Computed values

[PBEsol+D3] trigonal GaAlNBi (P3m1): N(E) within ~0.2 eV of E_F = 0.280 states/eV per atom